Task: estimate the r²SCAN result for Y4Rh7As6 (space group Im-3m).
Answer: volume per atom 17.2 Å³/atom

Q: What does r²SCAN give for Cs₂INO₃ (space group Pnma)?
A: The volume per atom is 27.1 Å³/atom.

Task: estimate the PBEsol result for rock salt OY.
Answer: volume per atom 13.5 Å³/atom

Task: estimate the r²SCAN+rVV10 result for As₂NSc₂Ta (space group P6₃/mmc).
Answer: volume per atom 16.0 Å³/atom

Q: What does r²SCAN give for AlF₆Ga (space group C2/m)?
A: The volume per atom is 12.8 Å³/atom.

Task: estimate the r²SCAN result for C₂CoPa (space group P4/nmm).
Answer: volume per atom 11.4 Å³/atom

Q: What does r²SCAN+U give for Sr2CuNiO4 (space group Amm2)?
A: The volume per atom is 14.4 Å³/atom.

Q: What does r²SCAN give for AsKMo (space group P6₃/m)?
A: The volume per atom is 28.0 Å³/atom.

Q: What does r²SCAN give for C₂Mg₂Re (space group Pnma)?
A: The volume per atom is 13.9 Å³/atom.

Q: What does r²SCAN give for RaIn4Te7 (space group Pc)?
A: The volume per atom is 39.3 Å³/atom.

Task: estimate the r²SCAN result for HfZn2In (space group P4/mmm).
Answer: volume per atom 17.7 Å³/atom

Q: What does r²SCAN give for ScVPt6 (space group Fm-3m)?
A: The volume per atom is 15.2 Å³/atom.

Task: estimate the HSE06 result for SSeSn₂ (space group R3m).
Answer: volume per atom 26.6 Å³/atom

Q: What does PBE0 give for BaCa(O2)2 (space group P-1)?
A: The volume per atom is 15.1 Å³/atom.

Task: estimate the r²SCAN result for LiSc2O3 (space group Cmmm).
Answer: volume per atom 10.2 Å³/atom

Q: What does r²SCAN give for N₄Ra (space group Pnma)?
A: The volume per atom is 17.4 Å³/atom.